Calculated properties

We ran PBEsol on Au3Y3Se4S2 in R3 (remark: doubtful: it includes the strain energy of another functional's geometry) and found that its E$_{mix}$ (ref. AuYS$_2$ and AuYSe$_2$, both P3m1) is -36.86 meV/atom.